## Ag, (111) film, about 7 Å thick, with Co for the outermost Ag
PBE results
mean distance to the nearest neighbour: 2.714 Å
height between the outermost atoms: 4.245 Å
distance from a replaced site to the nearest atom of the rest of the film: 2.714 Å

## YHoN<sub>2</sub> (P4/mmm)
PET-OMat-S (machine-learned potential) results
volume: 14.6 Å³ per atom

## Nb2O5 (Pmmn), (010) surface, 6.5 Å film
r2SCAN results
electron affinity: 3.77 eV
expt.: Nb2O5 (phase not stated): electron affinity = 4.33 eV

## In<sub>2</sub>PSb (P3m1), (11-20) facet, 6.6 Å slab
PBEsol results
electron affinity: 4.40 eV

## zinc-blende AlP (F-43m), (110) facet, 7.8 Å slab
r2SCAN results
remark: doubtful: it includes the strain energy of another functional's geometry
surface energy: 1.03 J/m²

## C54 TiGe<sub>2</sub> (Fddd), (010) facet, 10.7 Å slab
vdW-DF2 results
work function: 4.59 eV

## Zn3S2Se (P3m1), (11-20) surface, 7.7 Å film
PBEsol results
electron affinity: 3.67 eV

## AuZn (P6<sub>3</sub>/mmc)
PW91 results
density of states within about 0.2 eV of the Fermi level: 0.255 states/eV per atom
mean Fermi velocity: 10.79 10⁵ m/s

## NbC (F-43m), (110) surface, 8.6 Å film
PBE results
density of states within about 0.2 eV of the Fermi level: 0.402 states/eV per atom

## BNbO4 (I41/amd), (110) surface, 6.7 Å film
PBEsol results
ionization potential: 7.86 eV

## CaMgSnPBr<sub>3</sub> (Pmmm)
PBEsol results
volume: 27.0 Å³ per atom

## In<sub>2</sub>CS (R3m), (11-20) facet, 7.7 Å slab
PBE results
electron affinity: 4.37 eV

## YNbO4 (P2/c), (001) surface, 13.1 Å film
PBE results
electron affinity: 3.65 eV

## CsCl-type SiRu, (110) facet, 10.3 Å slab
revPBE results
remark: doubtful: it includes the strain energy of another functional's geometry
surface energy: 1.43 J/m²

## antiperovskite Sc<sub>3</sub>AlC (Pm-3m), neutral C<sub>Al</sub>, 40-atom supercell, referenced to the pure elements
vdW-DF-C09 results
remark: doubtful: it includes the strain energy of another functional's geometry
defect formation energy: 3.40 eV

## PdNiSi2 (P4mm), (110) surface, 4.6 Å film
PBE results
remark: doubtful: it includes the strain energy of another functional's geometry
surface energy: 0.91 J/m²

## La<sub>2</sub>YNbO<sub>7</sub> (Ama2)
PBE results
remark: doubtful
mean electron mass: 1.83 electron masses

## CoNi<sub>2</sub>Si<sub>6</sub> (Immm)
PBE results
energy of formation: -0.42 eV per atom

## MgCd<sub>4</sub>Se<sub>5</sub> (R3m)
PET-OMat-S (machine-learned potential) results
energy of formation: -0.75 eV per atom

## LaOs4As12 (Im-3), neutral As vacancy, 34-atom cell, from the pure elements
r2SCAN results
defect formation energy: 3.06 eV

## V<sub>6</sub>PtSi (Pm-3), neutral Vac<sub>Si</sub>, 32-atom supercell, referenced to the pure elements
PET-OMat-S+D3(BJ) (machine-learned potential) results
defect formation energy: 5.21 eV

## NiTe2 (C2/m), Co substituting for Ni, under -0.75% of biaxial strain in the (10-10) plane, 1 in 8
rev-vdW-DF2 results
lattice constant a: 6.799 Å
lattice constant b: 3.808 Å
lattice constant c: 5.082 Å
mean distance from the doped site to its 6 nearest neighbours: 2.542 Å
change in volume per atom: -0.164 %

## BiSb3S3Te3 (Cm), neutral Te vacancy (next to 3 Sb), 30-atom cell, from the pure elements
LDA results
remark: doubtful: it includes the strain energy of another functional's geometry
defect formation energy: 1.45 eV

## AlCu (R-3m), neutral Al<sub>Cu</sub>, 32-atom supercell
r2SCAN results
density of states within about 0.4 eV of the Fermi level: 0.299 states/eV per atom

## trigonal Sn3SSeTe (#156), neutral interstitial Se, 24-atom cell, from the pure elements
MS2 results
remark: doubtful: it includes the strain energy of another functional's geometry
defect formation energy: 1.50 eV

## D019 ZrNi3 (P63/mmc), neutral Zr vacancy, 24-atom cell
LDA results
density of states within about 0.4 eV of the Fermi level: 1.159 states/eV per atom

## WNbS<sub>3</sub>Te (P3m1), Ta<sub>Nb</sub>, 1 out of 4
LDA results
remark: doubtful: it includes the strain energy of another functional's geometry
substitution energy: 0.19 eV

## HfMoN<sub>2</sub> (P-6m2), (11-20) facet, 7.3 Å slab
PBE results
density of states within about 0.2 eV of the Fermi level: 0.339 states/eV per atom

## YSc<sub>2</sub>InN<sub>4</sub> (I-4m2), neutral Y<sub>Sc</sub> (site 2 of 2), biaxial ε<sub>∥</sub> = +2.25% on (001), 32 atoms/cell
PBEsol results
mean outward shift of the defect site's first shell of neighbours: 0.061 Å
largest shift of a host atom: 0.081 Å

## Fe (Fm-3m), (001) surface, 5.5 Å film
WC results
remark: doubtful: it includes the strain energy of another functional's geometry
surface energy: 3.02 J/m²
expt.: Fe (Im-3m): mean surface energy = 2 J/m²

## NiAs-type ScTe, (10-10) facet, 3.5 Å slab
PBE results
work function: 3.71 eV

## Pb<sub>2</sub>Ti<sub>2</sub>P<sub>3</sub>F<sub>3</sub> (P2/m), C<sub>P</sub> (site 1 of 2), 1 out of 9
PBEsol results
lattice constant a: 3.906 Å
lattice constant b: 8.844 Å
lattice constant c: 4.911 Å
mean distance from the doped site to its 2 nearest neighbours: 1.974 Å
change in volume per atom: -1.985 %